Simulation summary

Task: estimate the DFT-r2SCAN result for the (10-14) surface of calcite CaCO3 (R-3c).
Answer: ionization potential 6.2 eV

Task: estimate the PBEsol, with HSE06's band energies result for RbAuS (Cmcm) (carriers: holes).
Answer: hole mobility from full matrix elements, along the best axis 11 cm²/(V s), weighted hole mobility, the mobility times the density-of-states mass to the power 3/2 10 cm²/(V s), momentum relaxation time of holes 4 fs, size of the Seebeck coefficient with 10¹⁸ holes per cm³, by that model 530 μV/K, acoustic phonons' share of the holes' resistance, to the nearest 5% 0.00 % and holes' density-of-states mass on HSE06's bands 1.34 mₑ

Q: What does DFT-HSE06 give for GaAlH4S2BrCl5 (P1)?
A: The calculated least direct gap is 5.30 eV.

Task: estimate the r2SCAN+U, with HSE06's ε∞ result for MoO2H (R3m).
Answer: static dielectric constant 9

Q: What does DFT-HSE06 give for Be2La2SiO7 (C2/c)?
A: The volume is 11 Å³ per atom.

Task: estimate the r2SCAN0 result for Al2Sr3Si3O12 (Ia-3d).
Answer: net magnetic moment 0.0 μB per atom

Q: What does r2SCAN+U give for Co5CaO10 (Cc)?
A: The density is 4.40 g/cm³ and the energy above competing phases is 83 meV/atom.

Q: What does DFT-r2SCAN give for TaGdO3 (P21)?
A: The bulk modulus is 179 GPa.

Task: estimate the r2SCAN+rVV10 result for InCd6Sb4I3 (R3).
Answer: formation energy -0.3 eV per atom

Task: estimate the r2SCAN+U result for Cu2BiO4 (P2/m).
Answer: largest atomic moment 0.65 μB, magnetisation 0.00 T and lead of parallel spins over the best other order -48 meV per magnetic atom

Task: estimate the Boltzmann equation in r2SCAN+U result for NiPbNa2O4 (Pbcm).
Answer: mean width of the phonons, as a share of their frequency, in r2SCAN+U at 300 K 2.6 %

Q: What does DFT-r2SCAN give for Tc4CrSi3 (I4/mcm)?
A: The net magnetic moment is 0.0 μB per atom.

Task: estimate the vdW-DF-cx result for Bi3Rh (Pnma).
Answer: density 11.43 g/cm³ and states at Fermi level 0.55 per eV per atom
As measured, it has a density of 11.34 g/cm³ (powder, 293 K, annealed at 250 C, immersion in CCl4).

Task: estimate the DFT-r2SCAN result for the (01-15) surface of Sn2CuNi2Sc2Li (R3m) (NM calculation).
Answer: surface energy 1.4 J/m²

Q: What does PBEsol+DMFT at 600 K with a U on the anions give for VFeO4 (P-1) (double counting: following, bands: pbesol, kelvin: 600, wavelength: 633)?
A: The paramagnet's gap in DMFT's optics is 1.6 eV, the reflectance at 633 nm by DMFT is 29 %, the absorption coefficient at 633 nm by DMFT is 15.0 per μm, the photon energy at which an insulator's absorption reaches 5 per μm by DMFT is 1.7 eV and the solar absorptance of an insulator's 200 nm film by DMFT is 51 %.
Experiment gives VFeO4 (phase I, P-1) a band gap of 2.1 eV.

Task: estimate the strained cells' stresses (r2SCAN) result for RuBiTe (P21/c) (temperature: 600, bands: hse06, carriers: holes, doping: 19).
Answer: longitudinal modulus, as AMSET was given it 199 GPa